Calculated properties

Al2GaHfTiW (space group P2/m), (2+2) SL; PET-OMat-S (machine-learned potential); shear modulus (Hill average): 79.71 GPa; Young's modulus (Hill average): 201.0 GPa; Poisson's ratio (Hill average): 0.261; longitudinal speed of sound in a polycrystal: 5.310 km/s; transverse speed of sound in a polycrystal: 3.021 km/s; elastic Debye temperature: 389.5 K
Sr2Mg4CuAu (space group Amm2), 1 + 1 superlattice; PET-MAD-S 1.6 (machine-learned potential); shear modulus (Hill average): 19.09 GPa; Young's modulus (Hill average): 48.60 GPa; highest zone-centre vibration of the computed cell: 243.0 cm⁻¹; Poisson's ratio (Hill average): 0.273; longitudinal speed of sound in a polycrystal: 3.769 km/s; transverse speed of sound in a polycrystal: 2.108 km/s